First-principles data

Compound  Symmetry  Method  Result
PS<sub>2</sub>  No. 4  r2SCAN+rVV10 shifted to the HSE06 gap  real part of the refractive index at 589 nm with the electric field 5° off the a axis 2.73; refractive index at 589 nm for light polarized along b 2.77; refractive index at 589 nm nearly normal to the ab plane 2.85
GdBiO<sub>4</sub>  No. 14  r2SCAN shifted to the HSE06 gap  n (λ = 589 nm, E at 40° to c) 2.40; refractive index at 589 nm for light polarized along b 2.41; real part of the refractive index at 589 nm with the electric field 47° off the a axis 2.51
Tl<sub>2</sub>Ac<sub>2</sub>HfS<sub>6</sub>  No. 12  r2SCAN+rVV10 shifted to the HSE06 gap  n (λ = 589 nm, E nearly ⊥ bc) 2.59; refractive index at 589 nm for light polarized along b 2.67; n (λ = 589 nm, E at 6° to c) 2.70
LiIn<sub>5</sub>Cl<sub>6</sub>  No. 12  r2SCAN+rVV10 shifted to the HSE06 gap  refractive index n at 589 nm for polarisation normal to (100) 2.54; real part of the refractive index for E ∥ c at 589 nm 2.92; refractive index at 589 nm for light polarized along b 3.95